| compound | space group | case | functional | remark | result |
|---|---|---|---|---|---|
| GeO8Sn3 | P-4m2 | at a pressure of 5 GPa | HLE17 | - | theoretical smallest direct gap 2.299 eV |
| BaSrBi2O2S3 | Cm | - | HSE12s | - | theoretical smallest direct gap 2.211 eV; hole mass (harmonic mean over directions) 0.646 m_e |
| Mg2ZnO3 | I4/mmm | at 16 GPa | HSE03 | - | theoretical smallest direct gap 5.670 eV |
| CuSe2Ta | P6_3mc | - | HISS | doubtful | theoretical smallest direct gap 1.679 eV |